First-principles data

* La₂RhSi (lanthanum rhodium silicide) (Amm2): r2SCAN average Bader charge of La 1.28 e, average Bader charge of Rh -1.46 e, average Bader charge of Si -1.11 e
* NaTlCeS3 (P21/m): r2SCAN+rVV10 average Bader charge of Na 0.87 e, average Bader charge of Tl 0.57 e, average Bader charge of Ce 1.95 e, average Bader charge of S -1.13 e
* Fe₈Al₂Si (iron aluminum silicide) (C2/m): r2SCAN average Bader charge of Fe -0.30 e, average Bader charge of Al 1.37 e, average Bader charge of Si -0.36 e
* monoclinic KPb₂Br₅: r2SCAN+rVV10 average Bader charge of K 0.86 e, average Bader charge of Pb 1.23 e, average Bader charge of Br -0.66 e
* Sr2As (Pnnm): r2SCAN+rVV10 average Bader charge of Sr 1.15 e, average Bader charge of As -2.30 e
* Hf-Pd-Al compound Hf₃Pd₁₂Al (P4/mmm): r2SCAN average Bader charge of Hf 1.84 e, average Bader charge of Pd -0.59 e, average Bader charge of Al 1.60 e
* MnZr(AsO4)2 (I-4m2): r2SCAN+U average Bader charge of Mn 1.64 e, average Bader charge of Zr 2.77 e, average Bader charge of As 2.84 e, average Bader charge of O -1.26 e
* Ni-Cu-Zn compound Ni₂Cu₈Zn (C2/m): r2SCAN average Bader charge of Ni -0.12 e, average Bader charge of Cu 0.00 e, average Bader charge of Zn 0.27 e
* Zr₄AuInN₂ (zirconium gold indium nitride) (P-6m2): r2SCAN average Bader charge of Zr 1.61 e, average Bader charge of Au -1.50 e, average Bader charge of In -0.97 e, average Bader charge of N -1.98 e
* YbAgS₂ (ytterbium silver sulfide) (I4₁/amd): r2SCAN average Bader charge of Ag 0.51 e, average Bader charge of Yb 1.81 e, average Bader charge of S -1.16 e
* V-W-Mo compound V₄W₅Mo₂ (C2/m): r2SCAN average Bader charge of V 0.72 e, average Bader charge of W -0.49 e, average Bader charge of Mo -0.22 e
* Sr₂Ca₂MnFe₃O₁₂ (Pm): r2SCAN+U average Bader charge of Sr 1.62 e, average Bader charge of Ca 1.63 e, average Bader charge of Mn 1.98 e, average Bader charge of Fe 1.97 e, average Bader charge of O -1.20 e
* NaBiCd2O4 (I-4m2): r2SCAN average Bader charge of Na 0.86 e, average Bader charge of Bi 1.84 e, average Bader charge of Cd 1.23 e, average Bader charge of O -1.29 e
* Cs2Y2NpS6 (C2/m): r2SCAN+rVV10 average Bader charge of Cs 0.82 e, average Bader charge of Y 2.03 e, average Bader charge of Np 2.05 e, average Bader charge of S -1.29 e
* LiCeCuP2 (P3m1): r2SCAN average Bader charge of Li 0.85 e, average Bader charge of Ce 1.67 e, average Bader charge of Cu 0.22 e, average Bader charge of P -1.37 e
* Sc-Zn-Al compound ScZnAl (Imma): r2SCAN average Bader charge of Sc 1.40 e, average Bader charge of Zn -1.21 e, average Bader charge of Al -0.19 e
* Au2ZrGa (Fm-3m): r2SCAN average Bader charge of Au -1.06 e, average Bader charge of Zr 1.79 e, average Bader charge of Ga 0.34 e
* La-Cu-Zn compound LaCu₂Zn₉ (I4₁/amd): r2SCAN average Bader charge of La 1.47 e, average Bader charge of Cu -0.36 e, average Bader charge of Zn -0.08 e
* SrAg₂Si₂ (strontium silver silicide) (I4/mmm): r2SCAN average Bader charge of Sr 1.39 e, average Bader charge of Ag -0.33 e, average Bader charge of Si -0.37 e
* ZnMnTe2 (P-4m2): r2SCAN+rVV10 average Bader charge of Zn 0.61 e, average Bader charge of Mn 0.95 e, average Bader charge of Te -0.78 e
* Y-Zr-Zn compound Y₅ZrZn₄ (P4/mmm): r2SCAN average Bader charge of Y 1.39 e, average Bader charge of Zr -0.98 e, average Bader charge of Zn -1.49 e
* CsPbBr3 (P4/mbm): r2SCAN+rVV10 average Bader charge of Cs 0.87 e, average Bader charge of Pb 1.20 e, average Bader charge of Br -0.69 e
* Zr-Ag-In compound Zr₁₂AgIn₃ (P4/mmm): r2SCAN average Bader charge of Zr 0.52 e, average Bader charge of Ag -1.72 e, average Bader charge of In -1.50 e
* Ba₂AgO (barium silver oxide) (P2₁/c): r2SCAN+rVV10 average Bader charge of Ba 1.29 e, average Bader charge of Ag -1.10 e, average Bader charge of O -1.47 e
* Rb₃PdBr₆ (rubidium palladium bromide) (P2₁/c): r2SCAN+rVV10 average Bader charge of Rb 0.85 e, average Bader charge of Pd 0.72 e, average Bader charge of Br -0.54 e
* CsVO₂(SeO₃) (P2₁): r2SCAN average Bader charge of Cs 0.92 e, average Bader charge of V 2.24 e, average Bader charge of Se 2.11 e, average Bader charge of O -1.05 e
* YPtSi (yttrium platinum silicide) (P-6m2): r2SCAN average Bader charge of Y 1.86 e, average Bader charge of Pt -2.07 e, average Bader charge of Si 0.21 e
* ScNiCuSi₂ (scandium nickel copper silicide) (I-4m2): r2SCAN average Bader charge of Sc 1.61 e, average Bader charge of Ni -0.54 e, average Bader charge of Cu -0.35 e, average Bader charge of Si -0.36 e
* C13H19ClINO (P-1): r2SCAN+rVV10 average Bader charge of C 0.11 e, average Bader charge of H 0.09 e, average Bader charge of O -1.18 e, average Bader charge of N -1.07 e, average Bader charge of I -0.71 e, average Bader charge of Cl -0.25 e
* V₂CrGe₆ (vanadium chromium germanide) (C222): r2SCAN average Bader charge of V 0.94 e, average Bader charge of Cr 0.69 e, average Bader charge of Ge -0.43 e
* MnPt₉Sb₂ (manganese platinum antimonide) (P4/mmm): r2SCAN average Bader charge of Mn 1.12 e, average Bader charge of Pt -0.36 e, average Bader charge of Sb 1.07 e
* AcI2F (R3m): r2SCAN+rVV10 average Bader charge of Ac 2.20 e, average Bader charge of I -0.67 e, average Bader charge of F -0.86 e